[DFT (PBEsol)] ordered In0.25Ga0.25Al0.5N (No. 12), neutral Ga(In), 32-atom cell, from the pure elements: formation energy = -1.07 eV
[HSE06 hybrid DFT] Cu7Zn (No. 225), Au(Zn), 1 in 4 (remark: doubtful: it includes the strain energy of another functional's geometry): substitution energy = 0.02 eV
[rVV10] PtTeCl2 (No. 11): calculated widest gap near the Fermi level = 1.194 eV, calculated gap between filled and empty levels = 1.194 eV
[HSE06 hybrid DFT] Ca3Mg2Ag (No. 12), neutral B(i), 36-atom cell: density of states within about 0.4 eV of the Fermi level = 0.590 states/eV per atom